First-principles data

methylated a-SiO2 (SiOCH model) with 2.8 Si-CH3 and 1.4 OH per nm², reaction C2H3O2* + HCl → AcOH + Cl* at a full inhibitor layer of acetic acid (bound by AcOH + OH* → C2H3O2* + H2O; 0.7 per nm²), 1.45 nm² cell by r²SCAN+rVV10 (remark: one patch of a glass that a learned potential made; the slab may have a lower form) -> length of the new Cl-Si bond in the product 2.03 Å
Si(100)-(2×1) with two Cl per dimer, one on each dimer atom, reaction MoCl5 → MoCl4(Cl)* + Cl* (in which the surface's Si-Cl bond parts, with what it took from the surface in brackets), 1.18 nm² cell by r²SCAN+rVV10 -> length of the new Cl-Si bond in the product 2.06 Å
Si0.5Ge0.5(100)-(2×1), with one H on each dimer atom, reaction MoCl5 → MoCl5* (in which the surface's Si-Ge bond parts), 1.22 nm² cell by r²SCAN+rVV10 (remark: one random arrangement of the alloy; other bonds change too) -> length of the new Cl-Si bond in the product 2.13 Å